| Crystal | Symmetry | Case | Functional | Seebeck coefficient with 10¹⁹ holes per cm³ at 900 K from the bands alone [μV/K] | Conductivity mass with 10¹⁹ holes per cm³ at 900 K [mₑ] | Complexity factor with 10¹⁹ holes per cm³ at 900 K | Peak power factor with holes at 900 K for 10 fs [μW/(cm K²)] | Peak power factor with holes at 900 K for 10 fs along the best axis [μW/(cm K²)] | Ratio of the best axis's peak power factor with holes at 900 K to the worst axis's at that doping |
|---|---|---|---|---|---|---|---|---|---|
| CdI2-type Se2Sn | - | temperature: 900, bands: hse06, doping: 19 | Boltzmann transport at a constant relaxation time (r²SCAN's bands fitted to HSE06's, with spin-orbit coupling) | 525 | 0.84 | 3.8 | 76.1 | 81.5 | 1.3 |
| Ag2SnTe4Zn | No. 82 | temperature: 900, bands: hse06, doping: 19 | Boltzmann transport at a constant relaxation time (r²SCAN's bands fitted to HSE06's, with spin-orbit coupling) | 397 | 0.52 | 1.7 | 29.9 | 32.0 | 1.1 |